At the r²SCAN (Freysoldt) level, an uncomplexed aluminum point defect in HfO2 with μ(O) at −3 eV relative to its reference shows a depth of the first electron of 0.000 eV, an optical depth of the first electron of 0.000 eV and a binding energy of 0.000 eV.